We ran r2SCAN+rVV10 on non-crystalline Si₂N₂O with surface densities of 1.7 NH₂, 3.4 OH and 3.4 NH per nm², after adsorbing 3.4 HF per nm² (simulation cell with a 1.18 nm² cross-section parallel to the surface) (remark: a rebuilt layer, which a real surface needn't reach; from a provisional projection; one patch of a glass that a learned potential made; the starting surface has a lower form) and found that its mean ICOHP of the intact back bonds to N, O before the modification (surface Si bonded to 1 F of the added atoms) is -8.41 eV and its mean ICOHP of the intact back bonds to N, O after the modification (surface Si bonded to 1 F of the added atoms) is -8.79 eV.
When Re on Nb's site in amorphous NbN (mean over sites) is calculated with PBEsol on r2SCAN geometries (remark: not checked against measurements; a learned potential made the glass; sites were chosen for an easy hop of the host's atom), the attractive interaction energy with a neighbouring Nb vacancy (negative if repulsive) is -0.06 eV, the vacancy exchange barrier with a neighboring Nb vacancy is 1.51 eV and the vacancy-hop activation energy relative to Nb self-diffusion (migration barrier difference minus binding energy) is 0.03 eV.
We ran rev-vdW-DF2//r2SCAN+rVV10 on the etch step (*N)3Si(NH2) + HF(g) + H2O(g) → (*N)2SiF(NH2) + *NH + H2O(g) (HF breaking the Si-N back bond, with H2O as the proton's relay) on amorphous Si3N4 with 4.3 NH2 and 4.3 NH per nm² (at the Si that starts bonded to N at 1.72, N at 1.75, N at 1.77 and N at 1.77 Å, whose 1.77 Å bond breaks, 1.16 nm² cell) (remark: r2SCAN+rVV10 missed its lab check on barriers; a higher saddle may lie on the way; a lower path may exist; its edge-sharing tetrahedra may be unusually reactive; one patch of a glass that a learned potential made; one site of one small amorphous model; the product has a lower form; the surface is metastable, as it has a lower form) and found that its ΔE‡_rev (adsorbed products → TS) is 1.78 eV.
When a Ga atom (bonded to 4 O; 2.90 Å from the defect) at interstitial H (charge +1; as a hydroxyl; nearest metals Ga at 2.3 Å, Ga at 2.4 Å, Ga at 2.7 Å, Ga at 2.9 Å and Ga at 3.1 Å) in amorphous Ga-Zn oxide (Ga:Zn = 5:1) is calculated with HSE06 on r2SCAN geometries (remark: such values missed their lab check; a learned potential made the glass; the sign means little, as η is near 1), the nuclear quadrupole coupling constant C_Q of ⁷¹Ga is -25.2 MHz.
We ran DFT (r2SCAN) on one Cl atom captured by the Si monovacancy in CoSi (cobalt silicide) in P2₁3 (7 Co and 3 Si around the chlorine atom) (remark: not checked against measurements; the small cell strains the interstitial, raising its energy) and found that its E_b of interstitial Cl to the vacancy (no ZPE, E_b > 0 for attraction) is 6.90 eV and its interstitial Cl–vacancy binding energy including zero-point energy (positive = attractive) is 6.93 eV.
When Al₀.₆₇Sc₀.₃₃N:Si,C (rock salt, Si cation fraction 8.33%, C anion fraction 8.33%) (no applied stress, one SQS realization with cell contents Al₂₈Sc₁₆Si₄C₄N₄₄) is calculated with DFT-LDA (remark: not checked against measurements), the a lattice parameter is 4.189 Å.
When an O atom (bonded to 2 In and 2 Zn; 3.80 Å from the defect) at an O vacancy (charge 0; the missing O was bonded to 1 In, 1 Ga and 1 Zn; nearest metals In at 1.8 Å, Ga at 2.5 Å, Zn at 2.6 Å, Zn at 2.7 Å and In at 3.3 Å) in amorphous In-Ga-Zn oxide (In:Ga:Zn = 3:2:1) is calculated with LAK on r2SCAN geometries (remark: such values missed their lab check; a learned potential made the glass; it may ionize in a larger cell), the oxygen-17 quadrupolar coupling C_Q is -2.87 MHz.
When the N(O)–Hf(Al) pair in theta-Al₂O₃ (most favourable atomic arrangement for each defect charge) is calculated with DD-r2SCAN (remark: not checked against measurements), the relaxation volume ΔV_rel of the 0 charge state is 13.1 Å³, the slope of the defect formation energy versus biaxial strain in the (001) plane (tensile positive) for charge state 0 is -298 meV/% and the formation energy change per unit tensile strain under [100] uniaxial stress, defect charge 0 is -86 meV/%.
When an Al vacancy near the interface of pseudomorphic Al0.5Ga0.5N on GaN(0001) (4.1 Å into the Al0.5Ga0.5N from interface 1, the Ga face, (0001), of GaN against Al0.5Ga0.5N, at a site bonded to 4 N) is calculated with hybrid DFT (HSE06) (remark: one site in one model), the total spin magnetization in charge state -1 is 2 μ_B, the minimum N–N distance across the vacancy (q = -1) is 3.43 Å and the maximum Hirshfeld spin moment on a single atom (N), charge state -1 is 0.73 μ_B.
We ran rev-vdW-DF2 on adsorbed N₂ on Si/Ti-terminated Ti₅Si₃(0001) (remark: this method missed its lab check; the program warned about an electronic state) and found that its adsorption energy E_ads (negative = bound) is -2.48 eV and its formation energy referenced to gas-phase NH₃ and H₂ is -0.80 eV.
We ran DFT (r2SCAN) on a free-standing 0.76 nm diameter [110] nanowire of PtAl2 in Fm-3m (11 atoms per repeat, as Al7Pt4) (remark: magnetic here, unlike the bulk, perhaps spuriously; another spin state competes) and found that its electronic density of states at the Fermi energy, N(E_F) is 0.696 states/(eV atom).
When a Zn atom (bonded to 4 O; 3.78 Å from the defect) at an O vacancy holding one H (charge +1; as H on metal; the missing O was bonded to 1 In and 2 Zn; nearest metals Zn at 1.8 Å, In at 2.0 Å, Zn at 2.6 Å, Zn at 3.4 Å and Zn at 3.4 Å) in amorphous 2:1:3 indium-gallium-zinc oxide is calculated with DFT (r2SCAN) (remark: such values missed their lab check; a learned potential made the glass), the ⁶⁷Zn quadrupole coupling constant (C_Q) is 25.7 MHz and the η_Q is 0.66.